{"formula": "bare wurtzite ZnO(10-10)", "case": "recoil ejection of Zn from the surface, kick along the outward normal to the Zn atom, which has 4 Zn-O bonds to the surface and lies 0.84 Å below the highest atom, 1.34 nm² cell at 0 K", "xc": "r2SCAN molecular dynamics", "remark": "not checked against measurements", "outward kinetic energy left to the Zn once it has escaped (estimated after a recoil of 14.72 eV) [eV]": 1.54}